First-principles data

Crystal, Space group, Method, Rigidity modulus [GPa], Tensile modulus [GPa]
As1 Br1 Cd2, I4̄2d, r²SCAN+rVV10, 8, 23